Computed values

Cl impurity at the Σ5 (210)[001] symmetric tilt grain boundary in face-centered cubic Cu (most energetically favourable site, 1 impurity atom per 0.86 nm²) was studied in r²SCAN, where its shortest Cl-Cu distance from the solute equals 2.20 Å, its Bader charge of the Cl solute equals -0.62 e and its Voronoi volume of the Cl solute equals 13.9 Å³.
Within ωB97M-V with measured sublimation enthalpies, the reaction Ni(CH2CHCH2)2(g) → Ni(s) + CH3CHCH2(g) + CH2CCH2(g) (remark: this method missed its lab check) is found to have a reaction enthalpy at 298 K of -0.54 eV.